Calculated properties

| Formula | Symmetry | System | Functional | Remark | ω_max(Γ) [1/cm] |
|---|---|---|---|---|---|
| ordered Ge0.375Si0.625 | Amm2 | +2% (100) biaxial strain | GFN1-xTB (tight binding) | without LO-TO splitting | 418 |